Calculations on Fe12Ge3As2 (space group R32, No. 155) with r2SCAN yield an electrons per atom (filled shells, As 4s) of 1.7, a band centre from the Fermi level (filled shells, As 4s) of -12.07 eV, an electrons per atom (filled shells, As 4p) of 4.0 and a band centre from the Fermi level (filled shells, As 4p) of -4.67 eV.